DFT results

Compound, Symmetry, Theory, Bulk modulus [GPa]
Gd2Si2O7, C2/m, MACE-MPA-0 (machine-learned potential), 134
B5N4P, I-4, GFN1-xTB (tight binding), 309